ReO3F in P2/c was studied in r2SCAN+rVV10, where its ⟨V$_{Bader}$⟩(Re) equals 9.2 Å³, its ⟨V$_{Bader}$⟩(O) equals 15.0 Å³ and its ⟨V$_{Bader}$⟩(F) equals 13.3 Å³.
Within r2SCAN, rhombohedral calcium uranate is found to have a ⟨V$_{Bader}$⟩(Ca) of 11.4 Å³, a ⟨V$_{Bader}$⟩(U) of 13.6 Å³ and a ⟨V$_{Bader}$⟩(O) of 12.8 Å³.
La$_{6}$Mg$_{23}$As in Fm$\bar{3}$m, No. 225 was studied in r2SCAN, where its ⟨V$_{Bader}$⟩(La) equals 29.2 Å³, its ⟨V$_{Bader}$⟩(Mg) equals 25.1 Å³ and its ⟨V$_{Bader}$⟩(As) equals 34.1 Å³.
MgPd8Au2 in C2/m was studied in r2SCAN, where its ⟨V$_{Bader}$⟩(Mg) equals 5.3 Å³, its ⟨V$_{Bader}$⟩(Pd) equals 16.3 Å³ and its ⟨V$_{Bader}$⟩(Au) equals 17.2 Å³.
C28H28CuN14 in P-1 was studied in r2SCAN+rVV10, where its ⟨V$_{Bader}$⟩(Cu) equals 9.6 Å³, its ⟨V$_{Bader}$⟩(C) equals 10.3 Å³, its ⟨V$_{Bader}$⟩(N) equals 13.4 Å³ and its ⟨V$_{Bader}$⟩(H) equals 5.9 Å³.
Within r2SCAN+U, Cu$_{5}$F$_{8}$ in C2/m, No. 12 is found to have a ⟨V$_{Bader}$⟩(Cu) of 10.7 Å³ and a ⟨V$_{Bader}$⟩(F) of 12.7 Å³.
Within r2SCAN, CaIn$_{6}$Sn$_{5}$ in Immm, No. 71 is found to have a ⟨V$_{Bader}$⟩(Ca) of 15.6 Å³, a ⟨V$_{Bader}$⟩(In) of 27.0 Å³ and a ⟨V$_{Bader}$⟩(Sn) of 28.9 Å³.
RbCeCdTe$_{3}$ in Cmcm, No. 63 was studied in r2SCAN+rVV10, where its ⟨V$_{Bader}$⟩(Rb) equals 29.7 Å³, its ⟨V$_{Bader}$⟩(Ce) equals 22.6 Å³, its ⟨V$_{Bader}$⟩(Cd) equals 22.8 Å³ and its ⟨V$_{Bader}$⟩(Te) equals 48.8 Å³.
V$_{12}$Al$_{3}$As in Pmmm, No. 47 was studied in r2SCAN, where its ⟨V$_{Bader}$⟩(V) equals 12.9 Å³, its ⟨V$_{Bader}$⟩(Al) equals 14.8 Å³ and its ⟨V$_{Bader}$⟩(As) equals 19.1 Å³.
Within r2SCAN, Pt2AlCrO8 in Immm is found to have a ⟨V$_{Bader}$⟩(Pt) of 11.6 Å³, a ⟨V$_{Bader}$⟩(Al) of 3.3 Å³, a ⟨V$_{Bader}$⟩(Cr) of 6.9 Å³ and a ⟨V$_{Bader}$⟩(O) of 10.8 Å³.
Within r2SCAN, Li$_{3}$LaCe$_{2}$S$_{6}$ in C2/m, No. 12 is found to have a ⟨V$_{Bader}$⟩(Li) of 4.2 Å³, a ⟨V$_{Bader}$⟩(La) of 20.8 Å³, a ⟨V$_{Bader}$⟩(Ce) of 20.0 Å³ and a ⟨V$_{Bader}$⟩(S) of 33.4 Å³.
Within r2SCAN, LiPd$_{3}$Al in Cmcm, No. 63 is found to have a ⟨V$_{Bader}$⟩(Li) of 2.9 Å³, a ⟨V$_{Bader}$⟩(Pd) of 19.7 Å³ and a ⟨V$_{Bader}$⟩(Al) of 6.3 Å³.
Within r2SCAN, Sc2MgRh5B2 in P4/mbm is found to have a ⟨V$_{Bader}$⟩(Sc) of 10.0 Å³, a ⟨V$_{Bader}$⟩(Mg) of 5.1 Å³, a ⟨V$_{Bader}$⟩(Rh) of 18.9 Å³ and a ⟨V$_{Bader}$⟩(B) of 7.4 Å³.
Within r2SCAN, Sr$_{2}$PtAgSn$_{2}$ in Pmc2$_{1}$, No. 26 is found to have a ⟨V$_{Bader}$⟩(Sr) of 19.4 Å³, a ⟨V$_{Bader}$⟩(Pt) of 30.8 Å³, a ⟨V$_{Bader}$⟩(Ag) of 27.1 Å³ and a ⟨V$_{Bader}$⟩(Sn) of 28.7 Å³.
Within r2SCAN, Ti$_{3}$VRh$_{12}$ in P4/mmm, No. 123 is found to have a ⟨V$_{Bader}$⟩(Ti) of 8.9 Å³, a ⟨V$_{Bader}$⟩(V) of 9.1 Å³ and a ⟨V$_{Bader}$⟩(Rh) of 15.4 Å³.
Y6Bi2AsTe3 in C2/m was studied in r2SCAN+rVV10, where its ⟨V$_{Bader}$⟩(Y) equals 17.1 Å³, its ⟨V$_{Bader}$⟩(Bi) equals 42.6 Å³, its ⟨V$_{Bader}$⟩(As) equals 35.5 Å³ and its ⟨V$_{Bader}$⟩(Te) equals 41.7 Å³.